First-principles data

At the PBEsol level, Ag$_{2}$InBi$_{2}$ in #11 shows an average distance from the Ag site to its first coordination shell of 2.977 Å.

At the r2SCAN level, Sr2YScAg4Zn4 in C2/m (remark: doubtful: the result may have an error that comes from the set-up or the analysis) shows an average distance from the Ag site to its first coordination shell of 2.792 Å.

According to r2SCAN, K$_{2}$Ag$_{2}$CuPdS$_{4}$ in #8 (remark: doubtful: the cell's symmetry or starting geometry may have kept it from a lower structure) has an average distance from the Ag site to its first coordination shell of 2.907 Å.